Calculated properties

NiMnO2(OH)2 (space group P21/c) / r2SCAN meta-GGA / atomic volume: 7.5 Å3/atom